Computed values

Calculations on β-indium monoselenide (+2% [0001] uniaxial strain) with HSE06+D3 yield a volume of 30.8 Å3/atom.